sapphire (alumina), nearest-neighbor H_{i}–Zn_{Al} pair, M_tot = 0 μ_B at q = 0, M_tot = 1 μ_B at q = -1, metastable state at q = -1 by DD-r2SCAN (remark: one charge is never the lowest (negative U)) → configuration coordinate displacement ΔQ for the 0/-1 transition 2.66 amu^½ Å, maximum atomic displacement between charge states 0 and -1 1.06 angstrom
interstitial O atom close to the interface of amorphous HfO2 with single-layer MoS2, 0.1 Å into the monolayer MoS2 from interface 2, bonded to 3 Hf at charge +2, bonded to 3 Hf at charge -2 by HSE06+D3(BJ) (remark: one site in one model; one charge is only metastable; includes a wider rearrangement of the stack; the defect moves or rebonds away from this site; its depth differs with its charge; this method missed its lab check; includes rebonding) → configuration coordinate displacement ΔQ for the 0/-1 transition 11.8 amu^½ Å
zircon-type hafnium silicate, B_{Si}, net spin moment: 2 μB for charge +1, 1 μB for charge 0 by DD-r2SCAN (remark: the same atoms are lower as another defect) → configuration coordinate displacement ΔQ for the +1/0 transition 3.42 amu^½ Å, maximum atomic displacement between charge states +1 and 0 0.39 angstrom
3C-silicon carbide, Sc_{Si}, net spin moment: 0 μB for charge +1, 1 μB for charge 0 by HISS (remark: the spin is unsure; may be a broken-symmetry spin state) → configuration coordinate displacement ΔQ for the +1/0 transition 1.21 amu^½ Å, maximum atomic displacement between charge states +1 and 0 0.17 angstrom
sinoite (disilicon dinitride oxide), Cu_{Si}, net spin moment: 1 μB for charge -2, 0 μB for charge -3 by HISS → configuration coordinate displacement ΔQ for the -2/-3 transition 1.89 amu^½ Å, maximum atomic displacement between charge states -2 and -3 0.21 angstrom
α-quartz silica (P3_221), nearest-neighbor H_{i}–P_{Si} pair, M_tot = 1 μ_B at q = -1, M_tot = 0 μ_B at q = -2, metastable state at q = -1 by HISS (remark: one charge is never the lowest (negative U); the pair isn't bound at some charges) → configuration coordinate displacement ΔQ for the -1/-2 transition 3.93 amu^½ Å, maximum atomic displacement between charge states -1 and -2 0.37 angstrom
zinc-blende GaAs (F-43m), C on As's site next to a vacancy of As, net spin 0 μB at charge +2 and 1 μB at charge +1 by DD-r2SCAN (remark: one charge is never the lowest (negative U)) → configuration coordinate displacement ΔQ for the +2/+1 transition 5.43 amu^½ Å, maximum atomic displacement between charge states +2 and +1 0.55 angstrom
cubic cadmium telluride, Nb_{Cd}, net spin moment: 1 μB for charge +2, 2 μB for charge +1 by r²SCAN (remark: one charge would lose its carrier to a band) → configuration coordinate displacement ΔQ for the +2/+1 transition 2.72 amu^½ Å, maximum atomic displacement between charge states +2 and +1 0.07 angstrom
beta-Si3N4 (P63/m), Ge on Si's site next to interstitial H, net spin 1 μB at charge 0 and 0 μB at charge -1 by DD-r2SCAN (remark: it has rearranged away from the named sites; one charge is never the lowest (negative U)) → configuration coordinate displacement ΔQ for the 0/-1 transition 2.55 amu^½ Å, maximum atomic displacement between charge states 0 and -1 0.28 angstrom
diamond (carbon), nearest-neighbor V_{C}–V_{C} pair, net spin moment: 1 μB for charge -1, 0 μB for charge -2 by HSE (remark: the spin is unsure; may be a broken-symmetry spin state) → configuration coordinate displacement ΔQ for the -1/-2 transition 0.34 amu^½ Å, maximum atomic displacement between charge states -1 and -2 0.04 angstrom
O-vacancy defect close to the Al2O3-on-GaAs(001) interface (GaAs termination: As), 2.5 Å from the upper As-terminated (001) face of GaAs, interface 1, into amorphous Al2O3, 3 Al bonded by HSE (remark: one site in one model; one charge is only metastable; a lower structure may be missing; this method missed its lab check; includes rebonding) → configuration coordinate displacement ΔQ for the +2/0 transition 9.9 amu^½ Å
an O vacancy near the interface of amorphous HfO2 on amorphous Al2O3, 5.5 Å into the amorphous HfO2 from interface 1, at a site bonded to 3 Hf by HSE (remark: one site in one model; not converged with the cell's size; a lower structure may be missing; this method missed its lab check; includes rebonding) → configuration coordinate displacement ΔQ for the +2/0 transition 28.6 amu^½ Å
baddeleyite-type hafnium oxide, nearest-neighbor N_{i}–Ti_{Hf} pair, M_tot = 0 μ_B at q = +1, M_tot = 1 μ_B at q = 0, metastable state at q = +1 by DD-r2SCAN (remark: one charge is never the lowest (negative U)) → configuration coordinate displacement ΔQ for the +1/0 transition 2.58 amu^½ Å, maximum atomic displacement between charge states +1 and 0 0.21 angstrom
wurtzite aluminum nitride, K_{Al}, net spin moment: 1 μB for charge -1, 0 μB for charge -2 by r²SCAN → configuration coordinate displacement ΔQ for the -1/-2 transition 1.82 amu^½ Å, maximum atomic displacement between charge states -1 and -2 0.20 angstrom
diamond cubic silicon, nearest-neighbor C_{i}–Al_{Si} pair, M_tot = 1 μ_B at q = 0, M_tot = 0 μ_B at q = -1, metastable state at q = -1 by HISS → configuration coordinate displacement ΔQ for the 0/-1 transition 0.89 amu^½ Å, maximum atomic displacement between charge states 0 and -1 0.08 angstrom
zinc-blende SiGe (F-43m), vacancy of Si next to interstitial H, an ordered alloy, net spin 1 μB at charge 0 and 2 μB at charge -1 by r²SCAN (remark: the spin is unsure) → configuration coordinate displacement ΔQ for the 0/-1 transition 2.83 amu^½ Å, maximum atomic displacement between charge states 0 and -1 0.18 angstrom
magnesium oxide (Fm-3m), V_{Mg}, net spin moment: 2 μB for charge 0, 1 μB for charge -1 by HSE → configuration coordinate displacement ΔQ for the 0/-1 transition 1.50 amu^½ Å, maximum atomic displacement between charge states 0 and -1 0.14 angstrom
molybdenite (molybdenum disulfide) (P6_3/mmc), Re_{Mo}, net spin moment: 0 μB for charge +1, 1 μB for charge 0 by r²SCAN → configuration coordinate displacement ΔQ for the +1/0 transition 2.07 amu^½ Å, maximum atomic displacement between charge states +1 and 0 0.12 angstrom
a Si vacancy near the interface of SiO2 on 4H-SiC(1-100), 0.2 Å into the 4H-SiC from interface 2, at a site bonded to 3 C + 1 O by HSE (remark: one site in one model; the defect moves or rebonds away from this site; this method missed its lab check; includes rebonding) → configuration coordinate displacement ΔQ for the 0/-2 transition 13.7 amu^½ Å
monoclinic gallium oxide, nearest-neighbor V_{O}–Be_{Ga} pair, with the Ga site 6-coordinated by O (⟨d⟩ = 2.00 Å) and the O site 3-coordinated by Ga (⟨d⟩ = 1.87 Å), net spin moment 1 μ_B at q = 0, 0 μ_B at q = -1, q = 0 metastable by HSE (remark: one charge is never the lowest (negative U)) → configuration coordinate displacement ΔQ for the 0/-1 transition 3.16 amu^½ Å, maximum atomic displacement between charge states 0 and -1 0.24 angstrom
diamond-cubic germanium (Fd-3m), nearest-neighbor In_{Ge}–Al_{Ge} pair, net spin moment: 1 μB for charge -1, 0 μB for charge -2 by HISS (remark: the pair isn't bound at some charges) → configuration coordinate displacement ΔQ for the -1/-2 transition 2.32 amu^½ Å, maximum atomic displacement between charge states -1 and -2 0.12 angstrom
bixbyite indium oxide (Ia-3), nearest-neighbor V_{In}–Mo_{In} pair, 6-fold O-coordinated In site (mean distance 2.19 Å) and 6-fold O-coordinated In site (mean distance 2.19 Å), total magnetic moment 0 μB for q = +2 and 1 μB for q = +1, metastable configuration for q = +1 by r²SCAN (remark: one charge is never the lowest (negative U)) → configuration coordinate displacement ΔQ for the +2/+1 transition 2.21 amu^½ Å, maximum atomic displacement between charge states +2 and +1 0.24 angstrom
cubic yttrium oxide (Ia-3), Ni_{Y}, 6-coordinate Y site, mean Y–O bond length 2.28 Å, spin-only moments 1 μB (charge 0) and 2 μB (charge -1) by r²SCAN → configuration coordinate displacement ΔQ for the 0/-1 transition 2.46 amu^½ Å, maximum atomic displacement between charge states 0 and -1 0.23 angstrom
cubic scandium oxide (Ia-3), V_{Sc}, 6-coordinate Sc site, mean Sc–O bond length 2.12 Å, spin-only moments 0 μB (charge +1) and 1 μB (charge 0) by r²SCAN (remark: the spin is unsure; may be a broken-symmetry spin state) → configuration coordinate displacement ΔQ for the +1/0 transition 1.56 amu^½ Å, maximum atomic displacement between charge states +1 and 0 0.13 angstrom
IGZO (P2/m), nearest-neighbor F_{i}–Hf_{In} pair, ordered cation arrangement, at the In site with 6 O nearest neighbours, mean distance 2.19 Å, net magnetization 1 μB in charge state +1 and 0 μB in charge state 0, metastable structure in charge state +1 by DD-r2SCAN → configuration coordinate displacement ΔQ for the +1/0 transition 7.10 amu^½ Å, maximum atomic displacement between charge states +1 and 0 0.60 angstrom
monoclinic ZrO2 (P21/c), Cd on Zr's site, net spin 2 μB at charge +2 and 1 μB at charge +1 by HSE (remark: the same atoms are lower as another defect) → configuration coordinate displacement ΔQ for the +2/+1 transition 2.79 amu^½ Å, maximum atomic displacement between charge states +2 and +1 0.18 angstrom
Cu2O (Pn-3m), interstitial H, net spin 0 μB at charge +1 and 1 μB at charge 0, in a metastable form at charge +1 by HISS → configuration coordinate displacement ΔQ for the +1/0 transition 1.45 amu^½ Å, maximum atomic displacement between charge states +1 and 0 0.26 angstrom
wurtzite beryllium oxide (P6_3mc), V_{Be}, net spin moment: 2 μB for charge 0, 1 μB for charge -1 by r²SCAN → configuration coordinate displacement ΔQ for the 0/-1 transition 0.52 amu^½ Å, maximum atomic displacement between charge states 0 and -1 0.05 angstrom
wurtzite ZnO (P63mc), Se on O's site, net spin 0 μB at charge +2 and 1 μB at charge +1 by HSE → configuration coordinate displacement ΔQ for the +2/+1 transition 9.25 amu^½ Å, maximum atomic displacement between charge states +2 and +1 0.99 angstrom
an O vacancy near the interface of amorphous La2O3 on amorphous SiO2, 3.3 Å into the amorphous SiO2 from interface 1, at a site bonded to 2 Si by HSE (remark: one site in one model; not converged with the cell's size; this method missed its lab check; includes rebonding) → configuration coordinate displacement ΔQ for the 0/-2 transition 16.4 amu^½ Å
hexagonal La2O3 (P-3m1), C on O's site, net spin 1 μB at charge +3 and 2 μB at charge +2, in a metastable form at charge +3 by HISS (remark: one charge is never the lowest (negative U)) → configuration coordinate displacement ΔQ for the +3/+2 transition 3.20 amu^½ Å, maximum atomic displacement between charge states +3 and +2 0.15 angstrom
V_O defect in the interface region of HfSiO4 on Si(001), bottom Si(001)/a-HfSiO4 interface #2, 2.9 Å into the a-HfSiO4, site bonded to 3 Hf by HSE (remark: one site in one model; includes a wider rearrangement of the stack; not converged with the cell's size; a lower structure may be missing; this method missed its lab check; includes rebonding) → configuration coordinate displacement ΔQ for the +2/0 transition 20.1 amu^½ Å